First-principles data

According to transition-state theory on optB88-vdW//r2SCAN+rVV10, Mo(CO)6 adsorbed on a full inhibitor layer of 1-octanethiol (bound by OctSH + OH* → C8H17S* + H2O; 4.5 per nm²), less one molecule per cell, on OH-terminated amorphous Al<sub>2</sub>O<sub>3</sub> (7.2 OH nm⁻²) (1.11 nm² supercell) (remark: not checked against measurements; one patch of a glass that a learned potential made; the slab has a lower form; with estimated vibrations) has an E<sub>a</sub>(molecular desorption, 250 °C) in the Arrhenius rate law of 0.49 eV, a log10 of the rate constant for non-dissociative desorption in s⁻¹ at 150 °C of 10.5, a log10 of the rate constant for non-dissociative desorption in s⁻¹ at 250 °C of 11.7 and a log10 of the rate constant for non-dissociative desorption in s⁻¹ at 350 °C of 12.4.

At the transition-state theory on rev-vdW-DF2//r2SCAN+rVV10 level, acetic acid adsorbed on methylated amorphous SiO2 (a model of SiOCH), with 2.8 Si-CH3 and 1.4 OH per nm² (1.45 nm² cell) (remark: not checked against measurements; a lower, reacted state exists; one patch of a glass that a learned potential made; the slab may have a lower form) shows an E<sub>a</sub>(molecular desorption, 250 °C) in the Arrhenius rate law of 0.69 eV, a log10 of the rate constant for non-dissociative desorption in s⁻¹ at 150 °C of 8.9, a log10 of the rate constant for non-dissociative desorption in s⁻¹ at 250 °C of 10.5, a log10 of the rate constant for non-dissociative desorption in s⁻¹ at 350 °C of 11.5 and a log10 of the rate constant for non-dissociative desorption in s⁻¹ at 450 °C of 12.3.

According to transition-state theory on ωB97M-V//r2SCAN+rVV10, bis(ethylcyclopentadienyl)ruthenium adsorbed on β-Si3N4(0001) with 6.0 OH and 6.0 NH per nm² (1.50 nm² cell) (remark: not checked against measurements; the slab has a lower form) has an E<sub>a</sub>(molecular desorption, 250 °C) in the Arrhenius rate law of 0.86 eV, a log10 of the rate constant for non-dissociative desorption in s⁻¹ at 150 °C of 7.5, a log10 of the rate constant for non-dissociative desorption in s⁻¹ at 250 °C of 9.5, a log10 of the rate constant for non-dissociative desorption in s⁻¹ at 350 °C of 10.8 and a log10 of the rate constant for non-dissociative desorption in s⁻¹ at 450 °C of 11.7.

At the transition-state theory on optB88-vdW//r2SCAN+rVV10 level, tetrakis(dimethylamido)hafnium adsorbed on a full inhibitor layer of methanethiol (bound by MeSH + OH* → CH3S* + H2O; 3.3 per nm²), less one molecule per cell, on amorphous HfO2 with 6.7 OH per nm² (1.19 nm² cell) (remark: not checked against measurements; one patch of a glass that a learned potential made; with estimated vibrations) shows an E<sub>a</sub>(molecular desorption, 250 °C) in the Arrhenius rate law of 1.37 eV, a log10 of the rate constant for non-dissociative desorption in s⁻¹ at 150 °C of 2.7, a log10 of the rate constant for non-dissociative desorption in s⁻¹ at 250 °C of 5.9 and a log10 of the rate constant for non-dissociative desorption in s⁻¹ at 350 °C of 8.0.

According to transition-state theory on rev-vdW-DF2//r2SCAN+rVV10, MoO2Cl2 adsorbed on a full inhibitor layer of ethanol (bound by EtOH → C2H5O* + ½ H2; 5.9 per nm²), less one molecule per cell, on bare Mo(110) (1.54 nm² cell) (remark: not checked against measurements; the reference layer relaxed to a lower form; with estimated vibrations) has an E<sub>a</sub>(molecular desorption, 400 °C) in the Arrhenius rate law of 3.70 eV, a log10 of the rate constant for non-dissociative desorption in s⁻¹ at 250 °C of -17.5, a log10 of the rate constant for non-dissociative desorption in s⁻¹ at 400 °C of -9.5 and a log10 of the rate constant for non-dissociative desorption in s⁻¹ at 550 °C of -4.5.

At the transition-state theory on rev-vdW-DF2//r2SCAN+rVV10 level, (cyclopentadienyl)tris(dimethylamido)hafnium adsorbed on a full inhibitor layer of trimethoxy(propyl)silane (bound by Si(nPr)(OMe)3 → SiC5H13O2* + CH2O* + ½ H2; 2.0 per nm²), less one molecule per cell, on clean (110) surface of tungsten (1.48 nm² supercell) (remark: not checked against measurements; the reference layer relaxed to a lower form; with estimated vibrations) shows an E<sub>a</sub>(molecular desorption, 250 °C) in the Arrhenius rate law of 1.64 eV, a log10 of the rate constant for non-dissociative desorption in s⁻¹ at 150 °C of 4.5, a log10 of the rate constant for non-dissociative desorption in s⁻¹ at 250 °C of 8.3 and a log10 of the rate constant for non-dissociative desorption in s⁻¹ at 350 °C of 10.8.

At the transition-state theory on r2SCAN+rVV10 level, (1-ethyl-1,4-cyclohexadiene)(ethylbenzene)ruthenium adsorbed on a full inhibitor layer of aniline (bound by aniline → C6H6N* + ½ H2; 1.9 per nm²), less one molecule per cell, on clean (0001) surface of ruthenium (1.57 nm² supercell) (remark: not checked against measurements; with estimated vibrations) shows an E<sub>a</sub>(molecular desorption, 250 °C) in the Arrhenius rate law of 3.11 eV, a log10 of the prefactor of molecular desorption in s⁻¹ at 250 °C of 17.2, a log10 of the rate constant for non-dissociative desorption in s⁻¹ at 150 °C of -19.9, a log10 of the rate constant for non-dissociative desorption in s⁻¹ at 250 °C of -12.8 and a log10 of the rate constant for non-dissociative desorption in s⁻¹ at 350 °C of -8.0.

At the transition-state theory on r2SCAN+rVV10 level, MoOF4 adsorbed on a full inhibitor layer of bis(dimethylamino)dimethylsilane (bound by SiMe2(NMe2)2 → SiC4H12N* + C2H6N*; 1.1 per nm²), less one molecule per cell, on bare TiN(100) slab (1.78 nm² supercell) (remark: not checked against measurements; its electronic state is in doubt; with estimated vibrations) shows an E<sub>a</sub>(molecular desorption, 400 °C) in the Arrhenius rate law of 5.39 eV, a log10 of the prefactor of molecular desorption in s⁻¹ at 400 °C of 18.4, a log10 of the rate constant for non-dissociative desorption in s⁻¹ at 250 °C of -33.6, a log10 of the rate constant for non-dissociative desorption in s⁻¹ at 400 °C of -22.0 and a log10 of the rate constant for non-dissociative desorption in s⁻¹ at 550 °C of -14.6.